Computed values

α-cristobalite SiO2(101) at a single-silanol coverage of 4.9 groups/nm², etch step (*O)SiF3 + HCl(g) → *OH + SiClF3(g) (HCl breaking the last Si-O back bond), 1.63 nm² cell; HSE06-D3(BJ)//r2SCAN+rVV10 (remark: not checked against measurements); E_ads of the reactant (negative if bound): -0.42 eV; overall reaction energy (isolated reactants to isolated products): 0.53 eV; adsorbed product complex energy with respect to the isolated reactants: 0.20 eV; E_des of the gaseous product: 0.34 eV